With r2SCAN+rVV10, we obtain for a surface Si atom (bonded to 3 N, and to Cl of the adsorbate; 0.4 Å above the adsorbate-free surface's top heavy atom) beside reacted AlMe2Cl (split into CH3Al (on N), CH3 (on Si) and Cl (on Si)) on bare β-Si3N4(10-10) (coverage 0.76 per nm²) (remark: other products may be lower) a smallest bond length d(Si–N) of 1.68 Å, a Si-N bond length (max) of 1.74 Å and a r(Si_surf–Cl_ads) of 2.06 Å.